DFT results

## rhombohedral Ni3Fe [R-3m]
HSE12s results
net magnetization: 1.45 μ_B/atom
experiment: Ni3Fe (Cu3Au type, Pm-3m): saturation moment per atom 1.2 μB (0 K, ordered state)

## orthorhombic BaCaRu2O6 [Pmn21]
SevenNet-0 (machine-learned potential) results
bulk modulus B0: 148 GPa

## rhombohedral perovskite lanthanum aluminum oxide, Pb atom occupying a La lattice site (PbLa), 1-in-8 replacement
PBEsol results
net magnetic moment of the simulation cell (spin only): 0.926 μB
maximum site-projected spin moment: 0.148 μB

## orthorhombic MnCr2WO8 [Cmmm], neutral vacant O site (VO) (next to 2 Cr and 1 Mn), 24-atom supercell
r²SCAN results
remark: not the ground state
average outward relaxation of the first-neighbor shell around the defect: 0.168 Å
largest displacement of a host atom: 0.256 Å